Q: What does r2SCAN+rVV10 on rescaled rev-vdW-DF2 geometries give for one zirconium atom incorporated on the aluminum sublattice of RuAl at 2.1 Å below the Al/Ru-terminated (110) face (remark: the same calculation in rev-vdW-DF2 missed its lab check on pure metals; the slab may have a lower magnetic state)?
A: The substitution energy (Zr taken from solid Zr, Al returned to solid Al) is -0.11 eV and the segregation energy (from the like site 4.2 Å deep, negative if this site is favored) is -0.11 eV.

Task: estimate the RPBE on rescaled rev-vdW-DF2 geometries result for one Pd atom filling a single Ti vacancy 0.8 Å beneath the Si/Ti-terminated (210) facet of TiSi (axes b < c < a) (remark: the same calculation in rev-vdW-DF2 missed its lab check on pure metals).
Answer: substitution energy (Pd taken from solid Pd, Ti returned to solid Ti) 0.77 eV and segregation energy (from the like site 5.1 Å deep, negative if this site is favored) -0.88 eV

Q: What does r2SCAN+rVV10 on rescaled rev-vdW-DF2 geometries give for Zn in place of one Ti atom in the top plane of the Si/Ti-terminated C54-TiSi2(131) surface (axes a < b < c) (remark: the same calculation in rev-vdW-DF2 missed its lab check on pure metals)?
A: The substitution energy (Zn taken from solid Zn, Ti returned to solid Ti) is 1.15 eV and the segregation energy (from the like site 4.6 Å deep, negative if this site is favored) is -2.16 eV.

Q: What does RPBE on rescaled rev-vdW-DF2 geometries give for S in place of one Ni atom 3.3 Å below the Ni/Si-terminated NiSi(010) surface (axes b < a < c) (remark: the same calculation in rev-vdW-DF2 missed its lab check on pure metals)?
A: The substitution energy (S taken from gaseous H2S minus H2, Ni returned to ferromagnetic solid Ni) is 3.40 eV and the segregation energy (from the like site 5.0 Å deep, negative if this site is favored) is -0.22 eV.

Task: estimate the BEEF-vdW on rescaled rev-vdW-DF2 geometries result for Sc-substituted ZrSi₂(021) (Si-terminated, one Si → Sc, site depth 0.4 Å) (axes c < a < b) (remark: the same calculation in rev-vdW-DF2 missed its lab check on pure metals; run without spin, though it may be magnetic).
Answer: substitution energy (Sc taken from solid Sc, Si returned to solid Si) 0.43 eV and segregation energy (from the like site 5.3 Å deep, negative if this site is favored) -1.07 eV